When RbCuSiS3 in C2/c, #15 is calculated with r2SCAN+rVV10, the B0 is 41 GPa.

We ran r²SCAN on Ir2Ge5 in C2/c, #15 and found that its B0 is 145 GPa.